Computed values

adsorbed Rh(CO)₂ on the Si-terminated (011) surface of MnP-type RhSi (axis convention b < a < c) by r2SCAN+rVV10//rev-vdW-DF2 (remark: the same calculation in rev-vdW-DF2 missed its lab check) -> formation energy w.r.t. Rh(s) + CH₄(g) + H₂O(g) + H₂(g) 2.63 eV
cyclo[C(CHC)CCCHCHCH] adsorbed on Ru(0001) by RPBE//rev-vdW-DF2 (remark: the same calculation in rev-vdW-DF2 missed its lab check) -> formation energy with CH₄(g) and H₂(g) as reference states 10.15 eV
atomic Ru adsorbed on Al-terminated RuAl(100) precovered with 7.4 Al per nm², 1.07 nm² surface supercell by rev-vdW-DF2 (remark: this method missed its lab check on clean surfaces) -> formation energy, Ru(s) reference 0.21 eV, change in adsorption energy relative to the clean surface (positive = weaker binding) -1.32 eV
single H2O inserted as an intact molecule or an OH pair into an a-InGaZnO₄ model cooled at 3 K/ps, at a site beside a void where it rests at charge 0 as two hydroxyls, with O bonded to Ga at 1.92 Å, Zn at 1.96 Å, and O bonded to Ga at 1.92 Å, Zn at 2.06 Å, In at 2.28 Å, Fermi level at the conduction band minimum, against water vapour by HISS (remark: a learned potential made the glass; not checked against measurements, and a related check on crystals missed; without dispersion; one site in one model) -> formation energy in charge state 0 -1.72 eV